Calculated properties

AgCuAl₂O₄ [P6̄m2, hexagonal] (+1% biaxial strain in (0001), no Poisson relaxation) was studied in PBEsol+U+D3, where its calculated band gap equals 1.34 eV.

Within r²SCAN+D4, rhombohedral Bi [R3̄m, rhombohedral] (+0.8% (112̄0) biaxial strain) is found to have a calculated band gap of 0.00 eV. Measurements on unstrained Bi (R-3m) find a smallest direct gap of 0.01 eV (0 K, L-point gap of a semimetal, indirect band overlap).

Cu₂CdTiS₄ [I4̄2m, tetragonal] ([100] axis strained uniaxially by -1%) was studied in PBEsol+DMFT, where its calculated band gap equals 0.67 eV.

ZrTeH₂ [R3m, rhombohedral] was studied in MACE-MPA-0 (machine-learned potential), where its V/N equals 14.0 Å3/atom.